Within r2SCANh, ordered BeSnSb0.125As1.5P0.375 (C2, monoclinic) is found to have an E_f of -0.25 eV per atom.

Within HSE, Li1 Ni1 O4 Sb1 (Imma, orthorhombic) is found to have a calculated smallest valence-to-conduction band separation at the same k-point of 3.30 eV, a theoretical density of 5.34 g/cm³ and a formation energy with respect to competing phases of -8 meV atom⁻¹.

Within r2SCAN+rVV10, F6 Sn1 Zn1 (R-3, rhombohedral) is found to have a B_0 of 37 GPa.

Hf1 Mg1 O3 (R-3, rhombohedral) (ion: O, by: vacancy, directions: 1) was studied in r2SCAN (on a learned potential's structures, which DFT didn't relax again where its forces were small, with any size correction from that potential's own relaxations), where its migration energy for vacancy-mediated O diffusion along the most favorable pathway equals 0.89 eV.